[AM05] MoN₆Nb₂Zr₃ (space group P3m1, No. 156): cell volume per atom = 11 Å^3/atom
[HSE06] PdTe₂ (space group Pnnm, No. 58), on the lattice of NiTe2: near-Fermi-level density of states (DOS, window half-width ≈ 0.2 eV) = 0.367 states/eV per atom
[BLYP] Br₃CdCl₃RbSb (space group P1, No. 1), -0.8% uniaxial strain along [100]: energy relative to the unstrained structure = 0.182 meV per atom, stress along the uniaxial loading direction (positive for tension) = -0.116 GPa
[HISS] AsGeRu₂Sr (space group I4mm, No. 107), +3% biaxial strain in the (001) plane: computed bandgap = 0.0 eV
[HSE06] NbCr2C2 (space group R-3m): E_form = 0.3 eV per atom
[PBEsol] CaCo2Si2 (space group I4/mmm): cell volume per atom = 15 Å^3/atom
[optB88-vdW] CuAlO2 (space group Pna21): computed minimum direct energy gap = 0.769 eV
[PBEsol] O₂Si (space group I-42d, No. 122), +2% uniaxial strain along [110]: energy relative to the unstrained structure = 0.904 meV per atom, stress along the uniaxial loading direction (positive for tension) = 0.954 GPa
[DD-PBE0+SOC] MgSe₂Zn (space group R3m, No. 160): computed minimum direct energy gap = 2.820 eV
[r²SCAN] BrK (space group Cmcm, No. 63): ⟨ε∞⟩ = 2.107, static refractive index n(0) averaged over directions = 1.452; vs lab value: BrK (NaCl structure, Fm-3m): electronic permittivity 2.36 (290 K); BrK (cubic, Fm-3m): refractive index 1.559 (at 589 nm, 298 K)
[PBEsol] AsCuPtS₂ (space group Cmc2₁, No. 36): E_form = -0.4 eV per atom
[r²SCAN] CsCa4P2As (space group P4/mmm): density = 2.542 g/cc, mean nearest-neighbor separation = 3.024 Å, lattice parameter a = 5.011 Å, lattice constant c = 11.19 Å, mean distance between the calcium site and the 8 closest atoms = 3.241 Å